Al6CuNi in P-6m2, pressure: 6 GPa by MACE-MPA-0 (machine-learned potential) => volume 14 Å³ per atom
Mn6AlGe in P4/mmm by PET-OMat-S (machine-learned potential) (remark: not the ground state; doubtful: it relaxed to a cell whose proportions differ from the given one's by over 8%) => lowest zone-center optical phonon frequency (negative if imaginary) 140.1 cm⁻¹
Ga2InP3 in Cmc2_1, +1% uniaxial strain parallel to [100] by PET-OMAD-S (machine-learned potential) => strain energy E_s 0.680 meV/atom, uniaxial normal stress (compression negative) 1.009 GPa
AlInCo4Mn2 in R-3m by WC => net spin moment 1.0 μB/atom
Mo3WN4 in C2/m, -2.4% biaxial strain parallel to (100) by r2SCAN meta-GGA => unit cell dimension a 12.54 Å, cell parameter along the b axis 2.784 Å, unit-cell edge length c 4.831 Å, mass per unit volume 11.26 g cm⁻³, average nearest-neighbor distance 2.157 Å, strain along the (100) plane normal 1.548 %
TiSi in Cmmm by r2SCAN+rVV10 => average DOS within approximately ±0.2 eV of the Fermi level 0.534 states/eV per atom
Ga4NP3 in P-4m2, +2.25% shear strain between [100] and [001] by revPBE+D3(BJ) => hole eff. mass (directional harmonic avg.) 0.198 m_e, strain energy E_s 1.952 meV/atom, shear stress τ 1.550 GPa
WTiO4 in I-4m2, -0.75% biaxial strain parallel to (001) by r2SCAN meta-GGA => unit cell dimension a 3.872 Å, unit-cell edge length c 8.640 Å, mass per unit volume 7.581 g cm⁻³, average nearest-neighbor distance 1.938 Å, shortest O–neighbor distance in the first coordination shell 1.937 Å, maximum first-shell O–neighbour separation r_max 2.108 Å
SrPt2 in Fd-3m, on the lattice of BaPt2 by r2SCAN meta-GGA => ν_VRH 0.306, longitudinal sound velocity v_l (polycrystalline) 3.388 km s⁻¹, v_t (polycrystal) 1.793 km s⁻¹, Debye temperature from elastic wave velocities 214.4 K
Cd2Mg2SSeTe2 in Pmm2, +1% biaxial strain parallel to (001) by r2SCAN meta-GGA => calculated min. direct gap 1.634 eV
ZrHf2SiO8 in I-4m2, -0.75% biaxial strain parallel to (001) by rev-vdW-DF2 => calculated band gap 4.2 eV
Hg4CdTe5 in I-4m2, +0.75% biaxial strain parallel to (100) by DFT (PBE) => unit-cell edge length c 33.29 Å, mass per unit volume 6.952 g cm⁻³, average nearest-neighbor distance 2.884 Å, shortest Cd–neighbor distance in the first coordination shell 2.876 Å, maximum first-shell Cd–neighbour separation r_max 2.883 Å, strain along the (100) plane normal -0.642 %
HfFe2ZnO6 in R3, applied [0001]–[11-20] shear of +1.5% by DFT (PBE) (remark: doubtful: differences from other cells or methods may come from unequal k-meshes, smearings or other settings) => max. atomic spin moment m_s 3.513 μB
NbHfSr2O6 in P4/mmm by SevenNet-l3i5 (machine-learned potential) => arithmetic mean of the Voigt and Reuss shear moduli 72.81 GPa, VRH-averaged elastic modulus E 190.5 GPa, C11 329.3 GPa, C12 88.99 GPa, C13 87.72 GPa, C33 302.0 GPa
Ga4Te3Se in P3m1, +3% uniaxial strain parallel to [0001] by PBE+D3 => strain energy E_s 1.916 meV/atom, uniaxial normal stress (compression negative) 0.706 GPa
Co3Nb3GeSi2 in P-62m by DFT (PBE) => net spin moment 0.0 μB/atom